orthorhombic Cu6Ag(100) surface in Immm, 3.9 Å film / r2SCAN / calculated band gap: 0.00 eV